{"compound": "one adsorbed rhodium atom at a step with a triangular microfacet (B type) on the (111) surface of silver", "method": "transition-state theory on r2SCAN+rVV10", "remark": "this method missed its lab check on barriers; the adatom is metastable, as it's lower once it enters or rearranges the surface; only a scale, as the barrier is under 3 kT", "Γ_hop per path on the terrace at 25 °C [s⁻¹]": 5.8e+11, "Γ_hop per path on the terrace at 100 °C [s⁻¹]": 7.5e+11, "Γ_hop per path on the terrace at 250 °C [s⁻¹]": 1e+12, "Γ_hop per path on the terrace at 400 °C [s⁻¹]": 1.2e+12}
{"compound": "SiH₃CH₃* → CH₃* + SiH₃* step on a mixed Co/Si-terminated CoSi(100) slab carrying 8.5 co-adsorbed Cl per nm²", "system": "1.17 nm² surface supercell", "method": "RPBE//rev-vdW-DF2", "remark": "the saddle has no imaginary mode on a rigid slab; the layer rearranges into a higher form than its reference, and a lower one may exist", "transition-state energy referenced to the vapor-phase reactant [eV]": 4.12}
{"compound": "Pt(MeCp)Me3 adsorbed on hydroxylated bixbyite In2O3(111), with 3.4 bridging OH per nm²", "system": "associative (non-dissociative) adsorption at 0.56 nm⁻²", "method": "r2SCAN+rVV10", "remark": "not checked against measurements", "E_ads (negative for stable adsorption) [eV]": -1.01}
{"compound": "WS₂ (monolayer)", "system": "etch step O3(g) → O (on 1 S) + O2 (near the surface, with no covalent bond to it) (O3 breaking its O-O bond), surface unit cell of 1.39 nm²", "method": "rev-vdW-DF2//r2SCAN+rVV10", "remark": "not checked against measurements; a spin crossing wasn't calculated", "activation energy from the adsorbed state [eV]": 0.64, "TS energy relative to separated reactants [eV]": 0.38, "overall activation barrier (maximum energy increase from any state to a subsequent one) [eV]": 0.64}
{"compound": "out-diffusion of F at the C54-TiSi₂(131) surface terminated by both Si and Ti", "system": "axes a < b < c, the most weakly bound atom of an adsorbed layer of 5.4 F atoms/nm² (4 per cell), with the others left on the surface, from its most stable site up to 2.15 Å deep to that on the surface", "method": "RPBE on rescaled rev-vdW-DF2 geometries", "remark": "not checked against measurements; the saddle leads to a state with a displaced host atom", "overall ΔE‡ (no ZPE correction) [eV]": 0.05}
{"compound": "hexagonal La₂O₃", "system": "pair made of hafnium substituting for lanthanum and a native oxygen interstitial, q = +1, O site (6 × La, 2.73 Å)", "method": "DFT-r2SCAN", "QTAIM charge of a single O atom 3.8 Å away from the defect centre [e]": -1.36, "QTAIM charge of a single O atom 3.9 Å away from the defect centre [e]": -1.44, "QTAIM charge of a single La atom 4.5 Å away from the defect centre [e]": 2.09}
{"compound": "reaction of [Ru(OH)₄(H₂O)₂] with C₂H₂O₄ in water to give [RuO(C₂O₄)(H₂O)₃] and 2 H₂O", "system": "ligand, in any protonation state: oxalate", "method": "r2SCAN-D4/SMD//B3LYP-D4 with 12 explicit outer waters", "remark": "not checked against measurements, and ωB97M-V/SMD's mean absolute error on binding constants is 2.5 log units", "log K at 25 °C": 6.0}
{"compound": "amorphous In-Ga-Zn oxide (In:Ga:Zn = 3:2:1)", "system": "In atom (bonded to 5 O; 3.83 Å from the defect) at interstitial H (charge -1; as H on metal; nearest metals Ga at 1.5 Å, In at 2.3 Å, Ga at 3.4 Å, Ga at 3.7 Å and Zn at 3.8 Å)", "method": "DFT-r2SCAN", "remark": "such values missed their lab check, which had only other elements; a learned potential made the glass; usually not the lowest form at this charge; includes a lasting rearrangement of the glass", "¹¹⁵In NMR quadrupolar coupling parameter C_Q [MHz]": -208, "electric field gradient asymmetry parameter": 0.89}
{"compound": "Ge", "system": "pair made of a substitutional indium atom and a substitutional nitrogen atom, ground-state structure at each charge state q", "method": "DD-r2SCAN", "minimum principal component of the elastic dipole tensor for q = 0 (positive = expansive) [eV]": -7.5, "middle principal value of the elastic dipole tensor Pij at q = 0 (positive = expands the crystal) [eV]": -7.5, "highest principal component of the elastic dipole tensor, P_max (charge state 0, positive for expansion of the host) [eV]": -6.3}
{"compound": "MgO", "system": "pair made of aluminum substituting for magnesium and hydrogen at an interstitial site, charge +1, spin 1/2, about Cs symmetry, nucleus: H with 4 Mg at 1.84 to 1.91 Å and 4 O at 1.91 to 1.98 Å, part of the defect and with the most spin", "method": "DFT-HSE06", "remark": "this charge is never the stable one", "¹H A-tensor principal component of least magnitude [MHz]": 1193, "intermediate-magnitude principal value of the ¹H hyperfine tensor [MHz]": 1193, "largest-magnitude eigenvalue of A(¹H) [MHz]": 1198}
{"compound": "zinc-blende GaP", "space_group": "F-43m", "system": "Re on Ga's site, net spin 0 μB at charge 0 and 1 μB at charge -1", "method": "DFT-HSE06", "(0/-) thermodynamic transition level above the valence band edge [eV]": 1.81, "(0/-) thermodynamic transition level below the conduction band edge [eV]": 0.45}
{"compound": "AlN", "system": "pair made of boron substituting for aluminum and carbon substituting for nitrogen, defect charge -1, Cs point symmetry", "method": "HSE06 at r2SCAN's lattice", "B–C bond length at the defect [Å]": 1.637}